First-principles data

## NbMo2TiN4 (space group P2/m), W substituting for Mo (site 2 of 2), 12.5% W
rev-vdW-DF2 results
DOS within ~0.4 eV of EF: 0.340 states/eV per atom